At the DFT-PBE level, MoRu (space group P-6m2, #187) (-3.6% (0001) biaxial strain, out-of-plane dimension fixed) shows a wavenumber of the lowest-lying optical phonon at the Brillouin zone centre (negative if imaginary) of 147.0 cm⁻¹. According to CHGNet 0.3.0 (machine-learned potential), MoW (space group Cmmm, #65) ((100) biaxial strain, ε = +1.6%) has a wavenumber of the lowest-lying optical phonon at the Brillouin zone centre (negative if imaginary) of 71.57 cm⁻¹. According to rVV10, MoS6W2 (space group P3m1, #156) ((0001) biaxial strain, ε = +3%) has a wavenumber of the lowest-lying optical phonon at the Brillouin zone centre (negative if imaginary) of 21.59 cm⁻¹. At the DFT-r2SCAN level, NTa (space group P63mc, #186) shows a wavenumber of the lowest-lying optical phonon at the Brillouin zone centre (negative if imaginary) of 87.06 cm⁻¹. At the DFT-r2SCAN level, CaAl2Si2 (space group P-3m1) (+3% biaxial strain in the (0001) plane, other dimensions held) shows a wavenumber of the lowest-lying optical phonon at the Brillouin zone centre (negative if imaginary) of 113.7 cm⁻¹. According to PET-OMat-S (machine-learned potential), BiCd2Cl (space group R3m, #160) has a wavenumber of the lowest-lying optical phonon at the Brillouin zone centre (negative if imaginary) of -35.80 cm⁻¹. According to PBE+D3(BJ), alpha-Cl2Mg (space group R-3m, #166) (P = 1 GPa) has a wavenumber of the lowest-lying optical phonon at the Brillouin zone centre (negative if imaginary) of 162.2 cm⁻¹, an average ε_∞ of 2.959, a long-wavelength index of refraction (isotropic average) of 1.720 and an optical anisotropy Δn (n_e − n_o) of -0.059. In the lab, Cl2Mg (R-3m) at ambient pressure shows a refractive index of 1.59 (298 K). According to PET-MAD-S 1.6 (machine-learned potential), B2 AlRu ((111) biaxial strain, ε = +0.5%) has a wavenumber of the lowest-lying optical phonon at the Brillouin zone centre (negative if imaginary) of 312.2 cm⁻¹.